Computed values

r²SCAN predicts that H_i in low-density a-InGaZnO$_{4}$ (ρ = 4.75 g/cm³) (charge state q = +1, hydroxyl with r(O–Ga) = 1.94 Å, r(O–Zn) = 2.19, 2.21 Å and r(H···O) = 1.81 Å to the next O) (remark: a learned potential made the glass; this method's wavenumbers just missed their lab check) has an O-H stretching mode frequency (harmonic) of 3276 cm^-1, a bond length d(O-H) of 0.989 Å and a net Bader charge of H of 0.62 e.